DFT results

Within PET-OMAD-S (machine-learned potential), Pd₄Au₃Sn (No. 139) is found to have a volume per atom of 16 Å^3/atom.